Simulation summary

According to ωB97M-V//ωB97X-D3(BJ), gaseous AlF(NH2) (name: amidofluoroaluminium) has a Al 3s share of the extra electron's orbital in the relaxed anion of 54 %, a Al 3p share of the extra electron's orbital in the relaxed anion of 23 %, a F 2p share of the extra electron's orbital in the relaxed anion of 4 %, a share of the extra electron's orbital in the relaxed anion that lies outside the free atoms' occupied shells of 9 % and a root-mean-square radius of the extra electron's orbital in the relaxed anion of 2.0 Å.

According to ωB97M-V//ωB97X-D3(BJ), gaseous AlClBr2 (name: dibromochloroaluminium) has a Al 3s share of the extra electron's orbital in the relaxed anion of 37 %, a Al 3p share of the extra electron's orbital in the relaxed anion of 26 %, a Br 4p share of the extra electron's orbital in the relaxed anion of 20 %, a Cl 3p share of the extra electron's orbital in the relaxed anion of 8 %, a share of the extra electron's orbital in the relaxed anion that lies outside the free atoms' occupied shells of 9 % and a root-mean-square radius of the extra electron's orbital in the relaxed anion of 2.1 Å.

At the ωB97M-V//ωB97X-D3(BJ) level, gaseous AlCl(OH)2 (name: chlorodihydroxoaluminium) shows a Al 3s share of the extra electron's orbital in the relaxed anion of 36 %, a Al 3p share of the extra electron's orbital in the relaxed anion of 28 %, a O 2p share of the extra electron's orbital in the relaxed anion of 8 %, a Cl 3p share of the extra electron's orbital in the relaxed anion of 8 %, a share of the extra electron's orbital in the relaxed anion that lies outside the free atoms' occupied shells of 13 % and a root-mean-square radius of the extra electron's orbital in the relaxed anion of 2.1 Å.

At the ωB97M-V//ωB97X-D3(BJ) level, gaseous AlFI (name: fluoroiodoaluminium) shows a Al 3s share of the extra electron's orbital in the relaxed anion of 48 %, a I 5p share of the extra electron's orbital in the relaxed anion of 26 %, a Al 3p share of the extra electron's orbital in the relaxed anion of 17 %, a F 2p share of the extra electron's orbital in the relaxed anion of 4 %, a share of the extra electron's orbital in the relaxed anion that lies outside the free atoms' occupied shells of 5 % and a root-mean-square radius of the extra electron's orbital in the relaxed anion of 2.3 Å.

At the ωB97M-V//ωB97X-D3(BJ) level, gaseous AlOF (name: fluorooxoaluminium) shows a Al 3s share of the extra electron's orbital in the relaxed anion of 46 %, a O 2p share of the extra electron's orbital in the relaxed anion of 20 %, a Al 3p share of the extra electron's orbital in the relaxed anion of 17 %, a F 2p share of the extra electron's orbital in the relaxed anion of 4 %, a share of the extra electron's orbital in the relaxed anion that lies outside the free atoms' occupied shells of 12 % and a root-mean-square radius of the extra electron's orbital in the relaxed anion of 2.0 Å.

According to ωB97M-V//ωB97X-D3(BJ), gaseous AlCl(OSiH3) (name: chloro(siloxo)aluminium) has a Al 3s share of the extra electron's orbital in the relaxed anion of 53 %, a Al 3p share of the extra electron's orbital in the relaxed anion of 22 %, a Cl 3p share of the extra electron's orbital in the relaxed anion of 12 %, a share of the extra electron's orbital in the relaxed anion that lies outside the free atoms' occupied shells of 5 % and a root-mean-square radius of the extra electron's orbital in the relaxed anion of 1.9 Å.

According to ωB97M-V//ωB97X-D3(BJ), gaseous Al(CF3)2 (name: bis(trifluoromethyl)aluminium) has a Al 3s share of the extra electron's orbital in the relaxed anion of 43 %, a Al 3p share of the extra electron's orbital in the relaxed anion of 36 %, a C 2p share of the extra electron's orbital in the relaxed anion of 6 %, a F 2p share of the extra electron's orbital in the relaxed anion of 6 %, a C 2s share of the extra electron's orbital in the relaxed anion of 5 % and a share of the extra electron's orbital in the relaxed anion that lies outside the free atoms' occupied shells of 5 %.

At the ωB97M-V//ωB97X-D3(BJ) level, gaseous AlBrI2 (name: bromodiiodoaluminium) shows a Al 3s share of the extra electron's orbital in the relaxed anion of 34 %, a Al 3p share of the extra electron's orbital in the relaxed anion of 25 %, a I 5p share of the extra electron's orbital in the relaxed anion of 24 %, a Br 4p share of the extra electron's orbital in the relaxed anion of 9 %, a share of the extra electron's orbital in the relaxed anion that lies outside the free atoms' occupied shells of 8 % and a root-mean-square radius of the extra electron's orbital in the relaxed anion of 2.3 Å.